Within r2SCAN, tetragonal Rh2MnSb is found to have a mean Bader basin volume (Rh) of 16.8 Å³, a mean Bader basin volume (Mn) of 10.6 Å³ and a mean Bader basin volume (Sb) of 17.0 Å³.
Within r2SCAN, monoclinic KCuMnSe3 [P2_1/m] is found to have a calculated band gap of 0.00 eV.
triclinic CaMoO3 [P-1] was studied in r2SCAN+U, where its nearest neighbours (Mo–O) equals 1.92 Å and its nearest neighbours (Ca–O) equals 2.30 Å.
Within r2SCAN+rVV10, monoclinic CoCr3Te8 [C2/m] is found to have an electrons per atom (filled shells, Te 5p) of 4.3 and a band centre from the Fermi level (filled shells, Te 5p) of -2.72 eV.
Within r2SCAN, tetragonal YbRh2Ge2 [I4/mmm] is found to have a resistivity times mean free path along worst axis of 19.4 ×10⁻¹⁶ Ω m².
monoclinic Ba2SrGe2 [C2/c] was studied in r2SCAN, where its shear modulus equals 11.8 GPa, its Young's modulus equals 30.3 GPa, its Poisson ratio equals 0.29, its density equals 4.53 g/cm³, its hydrostatic bulk modulus equals 22.3 GPa and its universal anisotropy index equals 5.0.
Within r2SCAN, orthorhombic Sc5Ga2As2 [Cmce] is found to have a states at the Fermi level of 0.54 per eV per atom.
orthorhombic La3C2Br3 [C222_1] was studied in r2SCAN+rVV10, where its nearest neighbours (C–C) equals 1.39 Å, its nearest neighbours (La–C) equals 2.33 Å and its nearest neighbours (La–Br) equals 3.06 Å.
Au6Zn5Ga [Cmmm] was studied in r2SCAN, where its volume equals 15.8 Å³/atom.
Fe2NiPt4Cu [P4mm] was studied in r2SCAN (remark: metallic, and in good metals electrons carry most of the heat), where its bulk over shear modulus equals 2.58, its longitudinal sound speed equals 4.65 km/s, its transverse sound speed equals 2.35 km/s, its mean sound speed equals 2.63 km/s, its Debye temperature equals 328 K and its minimum lattice thermal conductivity equals 0.91 W/(m K).
orthorhombic NaTl2F3 [Immm] was studied in r2SCAN+rVV10, where its nearest neighbours (Na–F) equals 2.26 Å and its nearest neighbours (Tl–F) equals 2.56 Å.
Within r2SCAN, triclinic Na6RhF12 [P-1] is found to have a magnetisation of 0.13 T.